Computed values

According to r2SCAN on r2SCAN+rVV10 geometries, a surface Cu atom (bonded to 9 Cu, and to Cl and Ta of the adsorbate; 0.1 Å above the adsorbate-free surface's top heavy atom) beside intact adsorbed TaCl5 on pristine copper (111) substrate (coverage 1.14 × 10¹⁴ cm⁻²) has a Bader charge on Cu in the ground state of 0.07 e and a final-state Bader charge of Cu, including the core-hole charge of 0.58 e.